Simulation summary

Al2NP (space group P3m1, No. 156) by DFT-PBEsol => lowest optical phonon at the zone centre (negative if imaginary) 145.6 cm⁻¹
Na2MgSn (space group P63/mmc, No. 194), uniaxial strain ε = +2% along [0001] by WC => lowest optical phonon at the zone centre (negative if imaginary) 54.94 cm⁻¹
Fe4C2AsCl (space group P-6m2, No. 187) by SevenNet-0 (machine-learned potential) => lowest optical phonon at the zone centre (negative if imaginary) -155.5 cm⁻¹
NaInBr4 (space group P3m1, No. 156), uniaxial strain ε = -0.5% along [11-20] by PBE+D3(BJ) => lowest optical phonon at the zone centre (negative if imaginary) 31.62 cm⁻¹
fluorite-type AuGa2 by RPBE => lowest optical phonon at the zone centre (negative if imaginary) 124.1 cm⁻¹
HfZrMo2O8 (space group C222, No. 21) by MACE-MPA-0 (machine-learned potential) => lowest optical phonon at the zone centre (negative if imaginary) 100.9 cm⁻¹
Bi2Se2ICl (space group Pmn21, No. 31) by MACE-MPA-0+D3(BJ) (machine-learned potential) (remark: doubtful: it relaxed to a cell whose proportions differ from the given one's by over 8%) => lowest optical phonon at the zone centre (negative if imaginary) 16.38 cm⁻¹
WSSe (space group R3m, No. 160), under 2 GPa pressure by PBE+D3(BJ) => lowest optical phonon at the zone centre (negative if imaginary) 204.6 cm⁻¹, mean electronic relative permittivity 13.21, long-wavelength refractive index (mean over directions) 3.635
B8 MgTe, ε_biax = +1% in the (10-10) plane by DFT-PBEsol => lowest optical phonon at the zone centre (negative if imaginary) 91.08 cm⁻¹, mean electronic relative permittivity 9.055, long-wavelength refractive index (mean over directions) 3.009
TiNb3Co8 (space group P-4m2) by PET-OMat-S (machine-learned potential) => lowest optical phonon at the zone centre (negative if imaginary) 24.25 cm⁻¹
InGaPAs (space group P3m1, No. 156), under biaxial strain of +2.4% in the (0001) plane, other dimensions fixed by PET-OMAD-S (machine-learned potential) => lowest optical phonon at the zone centre (negative if imaginary) 55.34 cm⁻¹
KZnP (space group P63/mmc, No. 194) by DFT (r2SCAN) => lowest optical phonon at the zone centre (negative if imaginary) 60.15 cm⁻¹
alpha-Ti (space group P63/mmc), +2.4% biaxial strain in the (0001) plane, other dimensions held by DFT-PBE => lowest optical phonon at the zone centre (negative if imaginary) 130.0 cm⁻¹
CdI2-type SnSe2, ε_biax = -1.2% in the (0001) plane by PET-OMAD-S+D3(BJ) (machine-learned potential) => lowest optical phonon at the zone centre (negative if imaginary) 141.0 cm⁻¹
zinc-blende BP (space group F-43m), +2.25% biaxial strain in the (001) plane by GFN1-xTB (tight binding) => lowest optical phonon at the zone centre (negative if imaginary) 754.6 cm⁻¹
ZrNBr, 2D sheet by optB88-vdW => lowest optical phonon at the zone centre (negative if imaginary) 42.03 cm⁻¹
TiWCo3Ni3 (space group Pmm2, No. 25) by PET-OMat-S (machine-learned potential) => lowest optical phonon at the zone centre (negative if imaginary) 132.0 cm⁻¹
Cs2PdC2 (space group P-3m1, No. 164) by DFT-PBEsol => lowest optical phonon at the zone centre (negative if imaginary) 26.75 cm⁻¹, mean electronic relative permittivity 5.392, long-wavelength refractive index (mean over directions) 2.322
GaAlP2 (space group P3m1), -0.8% uniaxial strain along [0001] by DFT (r2SCAN) => lowest optical phonon at the zone centre (negative if imaginary) 97.83 cm⁻¹
ScGaAlN3 (space group I4mm, No. 107) by DFT-PBEsol => lowest optical phonon at the zone centre (negative if imaginary) 137.0 cm⁻¹
ordered Mg0.5Zn0.5Se (space group R-3m, No. 166) by DFT-PBE => lowest optical phonon at the zone centre (negative if imaginary) 39.06 cm⁻¹
K2TaPO6 (space group Fm-3m, No. 225) by DFT-PBEsol => lowest optical phonon at the zone centre (negative if imaginary) 200.6 cm⁻¹, mean electronic relative permittivity 4.911, long-wavelength refractive index (mean over directions) 2.216, birefringence (extraordinary less ordinary index) 0.000
NiGeAs (space group F-43m, No. 216) by DFT (LDA) => lowest optical phonon at the zone centre (negative if imaginary) 154.3 cm⁻¹
TiNb2TaC4 (space group P2/m, No. 10), uniaxial strain ε = +2.4% along [010] by DFT-PBEsol => lowest optical phonon at the zone centre (negative if imaginary) 127.3 cm⁻¹